Simulation summary

DFT (r2SCAN) gives B at the Cu(111)/TaN(0001) coincidence interface with N-terminated WC-type TaN (lowest-energy interstitial position, area per solute 0.66 nm², commensurate at 4:3 surface cells, twist angle of 30°, in-plane strains of -0.6% and -0.6% in TaN) (remark: not checked against measurements; an idealized interface, with no sites tried inside the TaN) a segregation energy from an interstitial site in bulk Cu (negative if bound) of -1.22 eV.
RPBE gives H at the Σ7(111) twist GB in fcc Cu (A = 1.16 nm² per solute) (remark: the same calculation in r2SCAN missed its lab check) a segregation energy from an interstitial site in bulk Cu (negative if bound) (most stable site) of -0.11 eV.